DFT results

Task: estimate the r2SCAN result for hexagonal ThCoAsH2 in P6_3/mmc, hexagonal.
Answer: E_form -0.78 eV atom⁻¹

Q: What does r2SCAN give for hexagonal UAl3C3 in P6_3/mmc, hexagonal?
A: The E_form is -0.33 eV atom⁻¹.